DFT results

At the r2SCAN+D3(BJ) level, Hf2Zr2S7Se (space group P3m1) (-1% uniaxial strain along [0001]) shows a me* of 0.70 m0.

At the PET-OMat-S (machine-learned potential) level, Co1 In2 (space group Fm3̄m) (remark: without LO-TO splitting) shows a maximum zone-center phonon frequency (no LO-TO splitting) of 168 1/cm.

According to PET-OMat-S (machine-learned potential), Ga2 In2 P1 Sb3 (space group P3m1) has an elastic tensor component C44 of 18.43 GPa, a ν_VRH of 0.299, an empirically estimated Vickers hardness of 2.954 GPa, a polycrystalline longitudinal sound velocity of 3.647 km/s, an isotropic aggregate VS of 1.952 km/s and a Debye temperature ΘD from the average sound velocity of 206.8 K.

At the SevenNet-0 (machine-learned potential) level, L10 CoPt ([100]–[001] shear strain: +2.25%) shows a strain-induced change in total energy of 2.049 meV atom⁻¹ and a shear stress of 2.147 GPa.

According to DFT-PBEsol, Al1 Ga1 O8 V2 (space group P1̄) has a volume of 9.4 A^3/atom.

According to DFT-HSE06, Ba1 O3 Ti1 (space group Amm2) ([001]–[010] shear strain: +3.6%) has a calculated Eg^dir of 4.212 eV, a strain-induced change in total energy of 0.733 meV atom⁻¹ and a shear stress of 0.457 GPa. In the lab, unstrained Ba1 O3 Ti1 (P4mm) shows a smallest direct gap of 3.05 eV (298 K, optical absorption).

According to GAM, Zn3STe2 (space group P3m1) has a lowest optical-branch frequency at the BZ center (negative for an imaginary mode) of 32.46 1/cm.

According to DFT-r2SCAN, ordered PbGe₀.₂₅Si₁.₇₅ (space group P3m1) (P = 2 GPa) (remark: doubtful: the cell's symmetry or starting geometry may have kept it from a lower structure) has a (V − V0)/V0 of -4.212 %.

At the MACE-MPA-0 (machine-learned potential) level, S6 Ta1 W2 (space group Cm) (remark: doubtful: it includes the strain energy of another functional's geometry) shows a formation energy of -0.88 eV atom⁻¹.

According to DFT (LDA), Al1 Co4 Ge1 Mn2 (space group P4/mmm) (+1.5% uniaxial deformation along [001]) has a net magnetization of 1.13 μB per atom.

At the DFT-PBEsol level, MnCo3Fe2Ni2 (space group P-4m2) (remark: not the ground state) shows a compression modulus of 286 GPa.

At the OFR2 level, Cr13 Sn3 (space group Pm3̄m) (remark: doubtful) shows a DOS within ~0.4 eV of EF of 0.584 states/eV per atom, a DOS spin polarization near EF of -73.06 % and a largest single-site spin moment (m_max) of 2.905 Bohr magnetons.

According to r2SCAN+D3(BJ), 1T-PtS₂ ((101̄0) plane strained biaxially by +1%) has a directionally averaged hole effective mass (harmonic mean) of 0.503 m0, a strain-induced change in total energy of 1.334 meV atom⁻¹ and an average in-plane normal stress (+ tensile, − compressive) of 1.150 GPa.

At the rev-vdW-DF2 level, Al1 F6 K3 (space group I4/m) (with the lattice vectors of Rb₃AlF₆) shows a calculated bandgap of 5.79 eV.

At the MACE-MPA-0 (machine-learned potential) level, Al2 Mn2 Y1 (space group I4/mmm) (remark: not the ground state) shows a volume of 18.3 A^3/atom.

According to optPBE-vdW, Co7 Ni2 (space group Immm) (with the lattice vectors of Ni₂Cu₇) has a calculated bandgap of 0.00 eV.